Simulation summary

compound & space group & case & functional & remark & result \\
\hline
beta-gallia & - & chlorine–lithium defect pair (ClO–LiGa), charge +1, spin 1, on the Ga site with 4 O at a mean 1.84 Å and the O site with 3 Ga at a mean 1.91 Å, about Cs symmetry, nucleus: Ga with 6 O at 1.93 to 2.07 Å, 1.99 Å from the atom with the most spin, mean of 2 alike & PBEsol on HSE06 geometries & - & quadrupole coupling eQVzz/h of ⁶⁹Ga 12.0 MHz; net spin on the atom (in its Voronoi cell) -0.005 electrons \\
zinc blende Al0.75Sc0.25N with Mg on 4.17% of the cation sites and Hf on 4.17% of the cation sites & - & stress-free, one quasi-random Al32Sc12Hf2Mg2N48 cell & r2SCAN+rVV10 & - & effective coordination number of Hf 4.0; mean bond length of Hf 2.043 Å; effective coordination number of N 3.8; mean bond length of N 1.947 Å \\
rhombohedral perovskite lanthanum aluminum oxide & - & arsenic dopant on a lanthanum site (AsLa) & r2SCAN with HSE06 band edges & such peaks were too low in GaN & emission peak if radiative (hole capture at charge -1) 2.43 eV \\
SiGe (F-43m) with 6.25% of the Ge atoms replaced by Zn (1.5×10²¹ cm⁻³) & - & ordered alloy, periodic array of neutral dopants, at the undoped r2SCAN lattice, no spin-orbit coupling & r2SCAN & the same calculation in HSE06 missed its lab check & computed change in the band gap on doping (between the host-like band edges) -0.211 eV \\
α-cristobalite SiO$_2$(101) surface with a single-silanol density of 4.9 nm⁻² & - & reaction O-Co(C5H5)* + H2 → O-CoH* + CpH (co-reactant's ligand exchange; following O-H* + CoCp2 → O-Co(C5H5)* + CpH; the grafted Co is bonded to one O and one OH of the surface), 1.63 nm² cell & ωB97M-V//r2SCAN+rVV10 & not checked against measurements; the reference surface isn't in its lowest form & desorption energy of the gaseous product 0.43 eV \\
CHCHCHCCCH* dissociation to CHCHCHCC* and CH* on the silicon-terminated hexagonal MoSi$_2$(10$\bar{1}$1) surface & - & - & RPBE//rev-vdW-DF2 & not checked against measurements & reaction energy (each species adsorbed separately) 0.00 eV \\
amorphous Ru36W54C10 & - & melt-quenched & PBEsol & a learned potential made the glass & typical distance from C to the nearest C 3.47 Å; typical distance from C to the nearest Ru 2.09 Å; typical distance from C to the nearest W 2.10 Å; typical distance from Ru to the nearest Ru 2.62 Å; typical distance from Ru to the nearest W 2.54 Å; typical distance from W to the nearest W 2.66 Å \\
amorphous InGaZnO$_4$ slab bearing 6.9 OH per square nanometer of surface & - & band of the O-H stretch of hydrogen-bonded OH bonded to two Zn (the lower in wavenumber of 2 such; one mode per cell) at the reacting site after the step O-MoO2Cl* + H2O → O-MoO2(OH)* + HCl (earlier: MoO2Cl2 binds at O-H and loses Cl as HCl), 1.2 nm² cell & PBEsol & such values missed their lab check in r2SCAN+rVV10; one small patch, and a learned potential made the glass; the product may have lower forms & harmonic wavenumber 3231 cm-1 \\
reaction Ru(cod)(CO)3* → Ru(cod)(CO)2* + CO* on Ru(0001) precovered with 7.5 NH per nm² & - & 1.59 nm² cell, cod: 1,5-cyclooctadiene & r2SCAN+rVV10//rev-vdW-DF2 & the same calculation in rev-vdW-DF2 missed its lab check on clean surfaces' barriers; the layer has a lower arrangement that the search missed & energy of the transition state relative to the gas-phase reactant -3.77 eV \\
solid C3H9BF3P (SMILES C[P+](C)(C)[B-](F)(F)F) & - & molecular crystal, space group P21/m, 2 formula units per primitive cell & r2SCAN+rVV10//rev-vdW-DF2 & the same calculation in rev-vdW-DF2 missed its lab check on differences between like compounds & static sublimation energy (no vibrations) 107.4 kJ/mol; sublimation enthalpy at 298 K 100.7 kJ/mol \\
gaseous SeO2F2 & - & name: difluorodioxoselenium & binary-encounter-Bethe (BEB) theory on G0W0 levels//ωB97X-D3(BJ) & not checked against measurements & electron-impact ionization rate coefficient (Maxwellian electrons, kT = 2 eV) 3e-17 m³/s; electron-impact ionization rate coefficient (Maxwellian electrons, kT = 3 eV) 4.4e-16 m³/s; electron-impact ionization rate coefficient (Maxwellian electrons, kT = 5 eV) 4.6e-15 m³/s; electron-impact ionization rate coefficient (Maxwellian electrons, kT = 10 eV) 3.5e-14 m³/s \\
amorphous In-Zn-O with In:Zn = 1:5 & - & Zn atom (bonded to 4 O at 1.92 to 2.00 Å) (the lower in coupling of 2 such), defect-free, quenched sample 5 & r2SCAN with semicore states & such values missed their lab check; a learned potential made the glass & quadrupole coupling C_Q of ⁶⁷Zn -16.1 MHz \\
near-interface C dangling bond backed by three Si, SiO$_2$ on the polar faces of 4H-SiC, model 2 & - & 0.8 Å into the 4H-SiC from interface 2, the C face, (000-1), of 4H-SiC against SiO2, total charge 0, reaction: C• + H2 → C-H + H & HSE06 & one path at one site in one model; the start is hardly a minimum; this method missed its lab check & energy of the initial state relative to the neutral dangling bond alone and H2 in the gas 0.92 eV \\
gaseous SeCl(NHtBu) & - & name: (tert-butylamido)chloroselenium & ωB97M-V//ωB97X-D3(BJ) & - & Se 4p share of the orbital emptied by vertical ionization 76 %; Cl 3p share of the orbital emptied by vertical ionization 19 %; root-mean-square radius of the orbital emptied by vertical ionization 1.7 Å \\
(1,5-cyclooctadiene)(ethylcyclopentadienyl)iridium adsorbed on bare Ir(111) & - & coverage 0.63 per nm², intact & vdW-DF2 & the same calculation in r2SCAN+rVV10 missed its lab check; partly dissociated, with a bond stretched by over 18% & adsorption energy (negative if bound) -0.88 eV \\
V_Si near the SiO$_2$/Si$_{0.75}$Ge$_{0.25}$(110) interface (Si$_{0.75}$Ge$_{0.25}$ pseudomorphic to Si) & - & 0.8 Å into the Si0.75Ge0.25 from interface 2, at a site bonded to 1 O + 3 Si, Fermi level at the VBM of Si0.75Ge0.25, against Si & r2SCAN & one site in one model; not converged with the cell's size; not checked against measurements & formation energy (charge -2) 4.07 eV \\
the third transition state in the aqueous cleavage of the Si-N bond of Si(NHSiH3)2(OH)-NHSiH3 (a cluster model of silicon nitride) by F⁻ with NH4⁺ & - & 3 further explicit waters, etchant at 1 mol/L, its parts already together, associative path; at this point: Si-N breaks & B3LYP-D4/C-PCM & - & Si-N distance (bond to the leaving group) 2.615 Å; magnitude of the imaginary frequency 85 cm-1 \\
Si(110):F (1 F per top Si) & - & etch step (*Si)(*SiF)2SiF + F2(g) → (*Si)(*SiF)SiF2 + *SiF2 (F2 breaking the Si-Si chain bond), 1.25 nm² cell & HSE06-D3(BJ)//r2SCAN+rVV10 with a ωB97M-V cluster correction & not checked against measurements; the molecule's second half may instead land elsewhere or escape & reaction energy (from the separated reactants to the product) -7.06 eV \\
aluminum cluster (n = 3) on a bare TiC(100) substrate & - & unreacted with the surface & RPBE & the same calculation in r2SCAN+rVV10 missed its lab check & energy of the heaped or upright form less the flat-lying form 0.53 eV \\
[Rh(NH$_3$)$_2$(H$_2$O)$_4$]³⁺ in aqueous solution & - & octahedral, singlet & ωB97M-V/SMD//B3LYP-D4 with no outer waters & - & HOMO energy -11.526 eV; LUMO energy (may be a diffuse state) -0.371 eV; continuum solvation energy -1940.8 kJ/mol; dipole moment (about the center of mass) 3.38 D \\
AlAs & F-43m & in shear on (111) along [-1-12], other stresses relaxed & r2SCAN & past the first instability in r2SCAN & volume change (at 31.5% shear strain) -1.3 %; volume change (at 35% shear strain) -1.5 % \\
Sc-doped tetragonal (P42/nmc) Hf$_{0.25}$Zr$_{0.75}$O$_2$ with Sc on 12.5% of cation sites and compensating vacancies on 3.12% of O sites & - & stress-free, one quasi-random Zr21Hf7Sc4O62 cell & r2SCAN & not checked against measurements & shortest edge of the pseudocubic cell 5.079 Å; middle edge of the pseudocubic cell 5.082 Å; longest edge of the pseudocubic cell 5.158 Å \\
Ta2N & P-3m1 & free-standing 0.7 nm thick (01-11) film, 9 atomic layers, both faces Ta-terminated and cut 0.18 Å above the next N layer & PBEsol on rescaled r2SCAN geometries & this method missed its lab check on elements' work functions & work function 3.89 eV \\
Ge-centred dangling bond with Si₂Ge back-bonds near the SiO$_2$/Si$_{0.5}$Ge$_{0.5}$(001) interface with Si$_{0.5}$Ge$_{0.5}$ at its own relaxed lattice constant & - & 0.9 Å into the Si0.5Ge0.5 from interface 1, total charge 0, reaction: Ge-H → H in one of that atom's back bonds & HSE06 & one path at one site in one model; the products have a lower arrangement; this method missed its lab check & reverse barrier 0.22 eV; reaction energy (final less initial state) 1.42 eV \\